First-principles data

Crystal  Space group  Case  Functional  Result
ScBiRu2O6  P4/mmm, no. 123  -  PET-OMat-S (machine-learned potential)  lowest zone-center optical phonon frequency (negative if imaginary) -245.4 cm⁻¹
Y2Sc4AlN7  I4mm, no. 107  -  GGA-PBEsol  E_f -1.79 eV atom⁻¹
LiCuZrS3  Cmcm, no. 63  +0.75% biaxial strain in the (001) plane  GGA-PBE  volume per atom 18.6 Å³/atom
NbTa3  Cmmm  -  SevenNet-l3i5 (machine-learned potential)  K_0 190 GPa